1. NiAl [Pm-3m], Li migration by the vacancy mechanism, on Ni's site, paired with a vacancy of Ni: optB86b-vdW on r2SCAN geometries (remark: the same calculation in r2SCAN missed its lab check; an upper bound) activation energy of diffusion at a fixed vacancy concentration 2.50 eV